Bi3SbTe6 (#8) | r2SCAN+rVV10 (remark: doubtful: it includes the strain energy of another functional's geometry) | E_f: -0.22 eV atom⁻¹
KAuSe2 (P4/mbm), -1% biaxial strain in the (100) plane | DFT (r2SCAN) | lowest zone-centre optic mode frequency (negative when imaginary): 21.26 1/cm | average ε∞: 7.096 | directionally averaged long-wavelength refractive index: 2.664